According to r²SCAN, Mg₂BaO₃ (C2/m, monoclinic) has a bulk modulus K of 73 GPa.